Within DFT (PBEsol), the (100) surface of Sr3Au2In7 [C2/m] (15.0 Å film) is found to have a surface energy γ of 0.65 J/m^2.